Computed values

When PdAu₂ [C2/m] (uniaxially strained by -3.6% along [010]) is calculated with TM, the calculated band gap is 0.0 eV.

When carbonyl sulphide (COS) [R3m] (2 GPa) is calculated with HSE06+D3, the calculated band gap is 5.8 eV.

We ran LAK on ordered ZnS₀.₆₂₅Se₀.₂₅Te₀.₁₂₅ [P3m1] ((0001) biaxial strain, ε = +1.5%) and found that its calculated band gap is 1.0 eV.

When ordered ZrAs₀.₂₅P₀.₇₅ [Pm-3m] is calculated with HSE12s, the calculated band gap is 0.0 eV.

We ran DFT-LDA on Cd5ZnS2Te4 [Cm] (+3% biaxial strain in the (001) plane) and found that its calculated band gap is 0.2 eV.

We ran HSE06 hybrid DFT on K₂CdSiTe₄ [Fmm2] ((010) biaxial strain, ε = +0.75%) and found that its calculated band gap is 1.4 eV.

We ran HSE06 hybrid DFT on ordered Sn₀.₅Ge₀.₅P [I-42d] and found that its calculated band gap is 0.0 eV.

We ran HSE06 hybrid DFT on BaSr₂Ti₃O₉ [P4/mmm] and found that its calculated band gap is 3.3 eV.

We ran PBEsol+DMFT on Y₂Ir₂Co [Immm] (5 GPa) and found that its calculated band gap is 0.0 eV.

We ran r2SCAN meta-GGA on cupric molybdate (CuMoO₄) [Cmcm] (uniaxially strained by +0.8% along [100]) and found that its calculated band gap is 0.7 eV.

We ran DFT (PBEsol) on AgCu2PTe4 [I-42m] and found that its calculated band gap is 0.0 eV.

We ran HSE06 hybrid DFT on Mg2CuAlTe4 [I-42m] and found that its calculated band gap is 2.5 eV.